First-principles data

At the Boltzmann equation in the hybrid HSE06 level, β′-MoO3 [P21/c] shows a share of the lattice thermal conductivity that is tunnelling between modes at 300 K by the Boltzmann equation in HSE06 of 21.34 %, a ratio of the best direction's lattice thermal conductivity to the worst's at 300 K by the Boltzmann equation in HSE06 of 2.42, a lattice thermal conductivity in its worst direction at 300 K by the Boltzmann equation in HSE06 of 3.16 W/(m K), a mean width of the phonons, as a share of their frequency, at 300 K by the Boltzmann equation in HSE06 of 3.37 %, a mean lattice thermal conductivity at 300 K by the Boltzmann equation in HSE06 of 4.85 W/(m K) and a mean lattice thermal conductivity in HSE06 at 300 K in grains of 20 nm of 3.88 W/(m K).

At the Boltzmann equation in the hybrid HSE06 level, KHo2CuSe4 [Cmcm] shows a share of the lattice thermal conductivity that is tunnelling between modes at 300 K by the Boltzmann equation in HSE06 of 8.11 %, a ratio of the best direction's lattice thermal conductivity to the worst's at 300 K by the Boltzmann equation in HSE06 of 1.96, a lattice thermal conductivity in its worst direction at 300 K by the Boltzmann equation in HSE06 of 1.31 W/(m K), a mean width of the phonons, as a share of their frequency, at 300 K by the Boltzmann equation in HSE06 of 2.46 % and a mean lattice thermal conductivity in HSE06 at 300 K of 1.77 W/(m K).

At the Boltzmann equation in the hybrid HSE06+D3 level, BaSn2P2 [R-3m] shows a share of the lattice thermal conductivity that is tunnelling between modes at 300 K by the Boltzmann equation in HSE06 of 1.18 % and a mean width of the phonons, as a share of their frequency, at 300 K by the Boltzmann equation in HSE06 of 0.59 %.

At the Boltzmann equation in the hybrid HSE06 level, Mg3ZnTe4 [P-43m] shows a share of the lattice thermal conductivity that is tunnelling between modes at 300 K by the Boltzmann equation in HSE06 of 1.04 %, a ratio of the best direction's lattice thermal conductivity to the worst's at 300 K by the Boltzmann equation in HSE06 of 1.00, a lattice thermal conductivity in its worst direction at 300 K by the Boltzmann equation in HSE06 of 11.39 W/(m K), a mean width of the phonons, as a share of their frequency, at 300 K by the Boltzmann equation in HSE06 of 0.94 %, a mean lattice thermal conductivity at 300 K by the Boltzmann equation in HSE06 of 11.39 W/(m K) and a mean lattice thermal conductivity in HSE06 at 300 K in grains of 20 nm of 2.31 W/(m K).

At the Boltzmann equation in the hybrid HSE06 level, Sr3SbBO3 [P63/mmc] shows a share of the lattice thermal conductivity that is tunnelling between modes at 300 K by the Boltzmann equation in HSE06 of 5.87 %, a ratio of the best direction's lattice thermal conductivity to the worst's at 300 K by the Boltzmann equation in HSE06 of 1.02, a lattice thermal conductivity in HSE06 at 300 K in the worst direction of 2.53 W/(m K), a mean width of the phonons, as a share of their frequency, at 300 K by the Boltzmann equation in HSE06 of 2.52 % and a mean lattice thermal conductivity at 300 K by the Boltzmann equation in HSE06 of 2.56 W/(m K).

At the Boltzmann equation in the hybrid HSE06 level, Sc2SiTe [R-3m] shows a share of the lattice thermal conductivity that is tunnelling between modes at 300 K by the Boltzmann equation in HSE06 of 0.87 % and a mean width of the phonons, as a share of their frequency, at 300 K by the Boltzmann equation in HSE06 of 0.83 %.

According to Boltzmann equation in the hybrid HSE06, LaYO2(O2) [Cm] has a share of the lattice thermal conductivity that is tunnelling between modes at 300 K by the Boltzmann equation in HSE06 of 2.71 %, a ratio of the best direction's lattice thermal conductivity to the worst's at 300 K by the Boltzmann equation in HSE06 of 1.38, a lattice thermal conductivity in its worst direction at 300 K by the Boltzmann equation in HSE06 of 5.99 W/(m K), a mean width of the phonons, as a share of their frequency, at 300 K by the Boltzmann equation in HSE06 of 2.14 % and a mean lattice thermal conductivity in HSE06 at 300 K of 7.38 W/(m K).

At the Boltzmann equation in the hybrid HSE06 level, Cu3InO6 [Cmmm] shows a share of the lattice thermal conductivity that is tunnelling between modes at 300 K by the Boltzmann equation in HSE06 of 3.11 % and a mean width of the phonons, as a share of their frequency, at 300 K by the Boltzmann equation in HSE06 of 1.96 %.

According to Boltzmann equation in the hybrid HSE06, AgMg2InSe4 [Cm] has a share of the lattice thermal conductivity that is tunnelling between modes at 300 K by the Boltzmann equation in HSE06 of 5.00 %, a ratio of the lattice thermal conductivity in HSE06 at 300 K in the best direction to that in the worst of 1.52, a lattice thermal conductivity in HSE06 at 300 K in the worst direction of 1.43 W/(m K), a mean width of the phonons, as a share of their frequency, in HSE06 at 300 K of 3.2 % and a mean lattice thermal conductivity at 300 K by the Boltzmann equation in HSE06 of 1.74 W/(m K).

According to Boltzmann equation in the hybrid HSE06, TiNb3O6 [R-3] has a share of the lattice thermal conductivity that is tunnelling between modes at 300 K by the Boltzmann equation in HSE06 of 2.56 %, a ratio of the best direction's lattice thermal conductivity to the worst's at 300 K by the Boltzmann equation in HSE06 of 1.15, a lattice thermal conductivity in its worst direction at 300 K by the Boltzmann equation in HSE06 of 11.98 W/(m K), a mean width of the phonons, as a share of their frequency, in HSE06 at 300 K of 1.1 % and a mean lattice thermal conductivity in HSE06 at 300 K of 12.56 W/(m K).

At the Boltzmann equation in the hybrid HSE06 level, ordered Mg0.5Hg0.5O [R-3m] shows a share of the lattice thermal conductivity that is tunnelling between modes at 300 K by the Boltzmann equation in HSE06 of 1.30 %, a ratio of the lattice thermal conductivity in HSE06 at 300 K in the best direction to that in the worst of 1.91, a lattice thermal conductivity in HSE06 at 300 K in the worst direction of 13.52 W/(m K), a mean width of the phonons, as a share of their frequency, in HSE06 at 300 K of 2.6 % and a mean lattice thermal conductivity at 300 K by the Boltzmann equation in HSE06 of 17.63 W/(m K).

At the Boltzmann equation in the hybrid HSE06 level, CaV4O10 [Pmm2] shows a share of the lattice thermal conductivity that is tunnelling between modes at 300 K by the Boltzmann equation in HSE06 of 9.70 % and a mean width of the phonons, as a share of their frequency, at 300 K by the Boltzmann equation in HSE06 of 2.50 %.

According to Boltzmann equation in the hybrid HSE06, MgCd3Se4 [I-42m] has a share of the lattice thermal conductivity that is tunnelling between modes at 300 K by the Boltzmann equation in HSE06 of 1.47 %, a ratio of the best direction's lattice thermal conductivity to the worst's at 300 K by the Boltzmann equation in HSE06 of 1.04, a lattice thermal conductivity in its worst direction at 300 K by the Boltzmann equation in HSE06 of 5.86 W/(m K), a mean width of the phonons, as a share of their frequency, at 300 K by the Boltzmann equation in HSE06 of 1.50 % and a mean lattice thermal conductivity in HSE06 at 300 K of 6.03 W/(m K).

As measured, GaN (P63mc) has a thermal conductivity of 2.2 W/(cm K) (n-type). At the Boltzmann equation in the hybrid HSE06 level, cubic gallium nitride shows a share of the lattice thermal conductivity that is tunnelling between modes at 300 K by the Boltzmann equation in HSE06 of 0.59 %, a ratio of the best direction's lattice thermal conductivity to the worst's at 300 K by the Boltzmann equation in HSE06 of 1.00, a lattice thermal conductivity in its worst direction at 300 K by the Boltzmann equation in HSE06 of 226.27 W/(m K), a mean width of the phonons, as a share of their frequency, at 300 K by the Boltzmann equation in HSE06 of 0.16 % and a mean lattice thermal conductivity in HSE06 at 300 K of 226.3 W/(m K).

According to Boltzmann equation in the hybrid HSE06, double perovskite strontium copper tellurate has a share of the lattice thermal conductivity that is tunnelling between modes at 300 K by the Boltzmann equation in HSE06 of 18.80 % and a mean width of the phonons, as a share of their frequency, in HSE06 at 300 K of 5.4 %.

According to Boltzmann equation in the hybrid HSE06, Hf3O3N2 [Cmcm] has a share of the lattice thermal conductivity that is tunnelling between modes at 300 K by the Boltzmann equation in HSE06 of 2.00 %, a ratio of the best direction's lattice thermal conductivity to the worst's at 300 K by the Boltzmann equation in HSE06 of 1.42, a lattice thermal conductivity in HSE06 at 300 K in the worst direction of 12.9 W/(m K), a mean width of the phonons, as a share of their frequency, at 300 K by the Boltzmann equation in HSE06 of 1.30 % and a mean lattice thermal conductivity at 300 K by the Boltzmann equation in HSE06 of 16.20 W/(m K).

According to Boltzmann equation in the hybrid HSE06+D3, Ge3Te4 [R-3m] (remark: relaxed again to a c axis 7% shorter than its try's) has a share of the lattice thermal conductivity that is tunnelling between modes at 300 K by the Boltzmann equation in HSE06 of 6.78 % and a mean width of the phonons, as a share of their frequency, in HSE06 at 300 K of 1.8 %.

According to Boltzmann equation in the hybrid HSE06, orthorhombic cadmium stannate has a share of the lattice thermal conductivity that is tunnelling between modes at 300 K by the Boltzmann equation in HSE06 of 7.78 %, a ratio of the lattice thermal conductivity in HSE06 at 300 K in the best direction to that in the worst of 1.93, a lattice thermal conductivity in HSE06 at 300 K in the worst direction of 4.18 W/(m K), a mean width of the phonons, as a share of their frequency, in HSE06 at 300 K of 3.3 % and a mean lattice thermal conductivity at 300 K by the Boltzmann equation in HSE06 of 5.80 W/(m K).

According to Boltzmann equation in the hybrid HSE06, AcN [P63mc] has a share of the lattice thermal conductivity that is tunnelling between modes at 300 K by the Boltzmann equation in HSE06 of 0.13 %, a ratio of the best direction's lattice thermal conductivity to the worst's at 300 K by the Boltzmann equation in HSE06 of 1.29, a lattice thermal conductivity in HSE06 at 300 K in the worst direction of 31.7 W/(m K), a mean width of the phonons, as a share of their frequency, at 300 K by the Boltzmann equation in HSE06 of 0.64 % and a mean lattice thermal conductivity at 300 K by the Boltzmann equation in HSE06 of 34.71 W/(m K).

According to Boltzmann equation in the hybrid HSE06, La3GaO6 [Cmc21] has a share of the lattice thermal conductivity that is tunnelling between modes at 300 K by the Boltzmann equation in HSE06 of 14.00 %, a ratio of the lattice thermal conductivity in HSE06 at 300 K in the best direction to that in the worst of 1.73, a lattice thermal conductivity in HSE06 at 300 K in the worst direction of 2.06 W/(m K), a mean width of the phonons, as a share of their frequency, in HSE06 at 300 K of 2.8 % and a mean lattice thermal conductivity at 300 K by the Boltzmann equation in HSE06 of 2.73 W/(m K).

At the Boltzmann equation in the hybrid HSE06 level, AgHg2InSe4 [Cm] shows a share of the lattice thermal conductivity that is tunnelling between modes at 300 K by the Boltzmann equation in HSE06 of 20.01 % and a mean width of the phonons, as a share of their frequency, in HSE06 at 300 K of 8.0 %.

At the Boltzmann equation in the hybrid HSE06 level, chromium arsenate (CrAsO4) [Pnma] shows a share of the lattice thermal conductivity that is tunnelling between modes at 300 K by the Boltzmann equation in HSE06 of 2.52 % and a mean width of the phonons, as a share of their frequency, in HSE06 at 300 K of 1.2 %.

According to Boltzmann equation in the hybrid HSE06, ZrAuIn [F-43m] has a share of the lattice thermal conductivity that is tunnelling between modes at 300 K by the Boltzmann equation in HSE06 of 0.49 %, a ratio of the best direction's lattice thermal conductivity to the worst's at 300 K by the Boltzmann equation in HSE06 of 1.00, a lattice thermal conductivity in its worst direction at 300 K by the Boltzmann equation in HSE06 of 13.61 W/(m K), a mean width of the phonons, as a share of their frequency, at 300 K by the Boltzmann equation in HSE06 of 0.48 % and a mean lattice thermal conductivity in HSE06 at 300 K of 13.6 W/(m K).

According to Boltzmann equation in the hybrid HSE06, barium zinc oxysulfide (BaZnOS) [Cmcm] has a share of the lattice thermal conductivity that is tunnelling between modes at 300 K by the Boltzmann equation in HSE06 of 8.76 %, a ratio of the best direction's lattice thermal conductivity to the worst's at 300 K by the Boltzmann equation in HSE06 of 1.74, a lattice thermal conductivity in HSE06 at 300 K in the worst direction of 1.81 W/(m K), a mean width of the phonons, as a share of their frequency, at 300 K by the Boltzmann equation in HSE06 of 4.12 % and a mean lattice thermal conductivity at 300 K by the Boltzmann equation in HSE06 of 2.43 W/(m K).